In₆PSb₅ [Pmmm, No. 47] by GGA-PBEsol => index of refraction n for 193 nm light 0.344
TiMo5NiPt [Pmm2], on the lattice of TiTa5NiPt by HSE => average DOS within approximately ±0.2 eV of the Fermi level 0.774 states/eV per atom